First-principles data

Crystal	System	Theory	Remark	Result
antiparallel bilayer of MoS2 sliding from AbA BaB to AbA CbC stacking	sites lettered from the bottom, anions in capitals	optB86b-vdW	not checked against measurements; sensitive to the choice of valence shells	layer-layer binding energy in the AbA BaB registry 25.15 meV Å⁻²; barrier to interlayer sliding (initial stacking AbA BaB) 21.46 meV per unit cell; area-normalized sliding barrier from the AbA BaB state 2.480 meV Å⁻²; interlayer sliding barrier starting from AbA CbC stacking 5.89 meV per unit cell; ideal interlayer shear strength for sliding from AbA BaB stacking 567 MPa
a stack of α-In2Se3 (fourfold side down), α-In2Se3 (fourfold side down) and α-In2Se3 (fourfold side up) (bottom to top) in AbBcA CaAbC BaCcB stacking	sites lettered from the bottom, anions in capitals	r²SCAN+rVV10	not checked against measurements; rough, as the gap is nearly or fully closed	per-interface interlayer cohesive energy 15.94 meV Å⁻²; electrostatic potential of the top vacuum region relative to the bottom one -1079.3 mV; vertical electric polarisation P_2D (upwards taken as positive) -9.556 pC/m